Calculated properties

ZrSi2-type HfSi₂, substitutional Pb impurity at the Si site (next to 4 Hf and 4 Si), Pb doping level: 5% | r2SCAN | unit-cell edge length a 3.692 Å | length of lattice vector b 14.71 Å | lattice constant c 3.667 Å | average distance from the dopant site to its 8 nearest neighbors 2.823 Å | relative change in volume per atom 2.544 %
Au₂Sn₃(101̄1) [R3̄c, no. 167], thickness t = 11.7 Å | PET-OMat-S (machine-learned potential) | surface energy 0.4 J/m2